First-principles data

Task: estimate the RPBE result for In in hcp Ru at the symmetric tilt grain boundary with boundary plane (112̄4) and rotation axis [11̄00] (one segregated atom for every 0.65 nm² of boundary) (remark: only its sign in r2SCAN was checked against measurements).
Answer: Rice-Wang change in the work of separation per solute atom (negative if embrittling) (solute at its most stable site on either fracture surface) -1.77 eV

Q: What does r2SCAN+rVV10//rev-vdW-DF2 give for dissociation of adsorbed Ni(CH₂CHCH₂) into adsorbed Ni(CH₂CCH₂) and adsorbed H on Ni-terminated δ-Ni₂Si(100), axes ordered b < a < c, at a SiCl precoverage of 8.6 nm⁻² (slab cell with a surface area of 1.05 nm²) (remark: the same calculation in rev-vdW-DF2 missed its lab check on clean surfaces' barriers; an adsorbed state may be short-lived; the layer has a lower arrangement that the search missed; counts from the reactant's rearranged layer; the top may be too high, as its layer is in a higher form than the reactant's; a lower path may have been missed; no saddle, and the path may rise further)?
A: The energy of the proposed path's top above the separately adsorbed products is 1.47 eV.